Calculated properties

Compound  Space group  Theory  Result
CoNi2Si6  Immm  PBE  electronic density of states near the Fermi level (within about 0.2 eV) 0.134 states/eV per atom
Ag2RhRu  P4/mmm  PW91  electronic density of states near the Fermi level (within about 0.2 eV) 1.649 states/eV per atom; avg. Fermi velocity vF 2.542 10⁵ m/s